1. orthorhombic Ba2Mg2SnN4 (space group Ibam), temperature: 300, bands: hse06, carriers: electrons, doping: 19: r2SCAN's bands fitted to HSE06's (with spin-orbit coupling) band gap of the bands used, in HSE06 with spin-orbit coupling 2.69 eV
2. GaOF (space group Pnma): HSE06 calculated least direct gap 5.07 eV
3. tetragonal YRh2B2C (space group I4/mmm): r2SCAN volume 12.2 Å³/atom
4. monoclinic Lu2Ag2CdSe5 (space group C2/m): r2SCAN+rVV10 volume 22.9 Å³/atom
5. monoclinic TlC2O2 (space group C2/m): r2SCAN+rVV10 energy of formation -0.66 eV/atom
6. rhombohedral MgPtSn (space group R-3m), wavelength: 633, thickness: 10: r2SCAN least plasma energy over polarisations 2.38 eV, ratio of the second-greatest to the greatest of the three principal plasma energies 1, reflectance at 633 nm 74 %, plasmonic quality −ε1/ε2 at 633 nm 1.25, lightness L* 81, redness a* 7
7. orthorhombic Sc2ZrS4 (space group Cmmm): r2SCAN density 3.70 g/cm³, energy above competing phases 26 meV/atom, cohesive energy 5.73 eV/atom, states at Fermi level 0.45 per eV per atom
8. tetragonal KScOF2 (space group P4/mmm): r2SCAN, of the electrons alone, at long wavelengths refractive index 1.693, birefringence 0.313
9. rhombohedral CsZr2(PO4)3 (space group R-3c): r2SCAN+rVV10 density 3.74 g/cm³, energy above competing phases -45 meV/atom, cohesive energy 6.20 eV/atom; vs observed: density 3.72 g/cm³ (single crystal, directly measured density)
10. rhombohedral Ba3PI3 (space group R3m): r2SCAN+rVV10 energy of formation -1.77 eV/atom
11. tetragonal Rh5Zn2Ga37 (space group P422): r2SCAN energy of formation -0.13 eV/atom
12. monoclinic AgAuH2S2 (space group P2/c): r2SCAN+D4 density 5.60 g/cm³, energy above competing phases 44 meV/atom
13. cubic PaSi3 (space group Pm-3m), compare: mixture: LDA calculated band gap in LDA 0.00 eV
14. Na2MgHgP (space group P4/nmm): r2SCAN+rVV10 least plasma energy over polarisations 0.68 eV, share of sunlight that a flat surface absorbs 54 %, plasmonic quality −ε1/ε2 at 633 nm 0.00, reflectance at 633 nm 30 %
15. monoclinic Ac2MgHfO6 (space group P21/c): HSE06, of the electrons alone, at long wavelengths refractive index 2.029, birefringence 0.018
16. monoclinic CuAsP (space group P21/c): r2SCAN (remark: without LO-TO splitting) top optical phonon 472 cm-1